DFT-LDA gives the (11-20) facet of Al3Cu3Ni (R3m) (5.4 Å thick film) (remark: doubtful: it includes the strain energy of another functional's geometry) a surface energy of 1.64 J/m².

r2SCAN meta-GGA predicts that a neutral Sn-on-Pd antisite (site 3 of 4) in Pd9Sn2Bi (P4/mmm) (24-atom cell, from the pure elements) has a formation energy of 1.90 eV.

rev-vdW-DF2 gives the (100) surface of Au2Zn2In (P4/mbm) (7.8 Å film) (remark: doubtful: it includes the strain energy of another functional's geometry) a surface energy of 0.86 J/m².

rev-vdW-DF2 predicts that the (110) facet of RuMo2Ti2 (I4/mmm) (6.5 Å thick film) has a density of states within about 0.2 eV of the Fermi level of 0.913 states/eV per atom.

r2SCAN meta-GGA predicts that TlHgRbCl6 (P312) has a theoretical widest gap near the Fermi level of 2.483 eV and a theoretical gap between filled and empty levels of 2.483 eV.

HSE06+D3(BJ) gives a neutral vacancy on the Hf sublattice in HfI3 (hafnium triiodide) (P-31m) (24 atoms per supercell) a theoretical widest gap near the Fermi level of 1.333 eV and a theoretical gap between filled and empty levels of 1.333 eV.

mTASK gives zinc-blende gallium antimonide (F-43m) a theoretical band gap of 0.66 eV. As measured, it has a band gap of 0.72 eV (cubic, 300 K).

M06-SX predicts that Hg substituting for Zn in MgCdZn2O4 (Pmm2) (1 in 8) has a theoretical widest gap near the Fermi level of 2.234 eV and a theoretical gap between filled and empty levels of 2.234 eV.